1. AlGaIn2O6 (Cm, No. 8), (001) biaxial strain, ε = +0.75%: PBEsol (remark: doubtful) hole eff. mass (directional harmonic avg.) 6.088 m0
2. CdMg6O8Zn (C2/m, No. 12): vdW-DF hole eff. mass (directional harmonic avg.) 1.125 m0
3. ordered Sn0.75Si0.25O2 (R-3, No. 148): PW91 hole eff. mass (directional harmonic avg.) 2.953 m0
4. HgZnS2 (P2), -2.4% uniaxial strain along [001]: PBEsol hole eff. mass (directional harmonic avg.) 0.763 m0, strain energy 2.516 meV/atom, uniaxial normal stress (compression negative) -1.624 GPa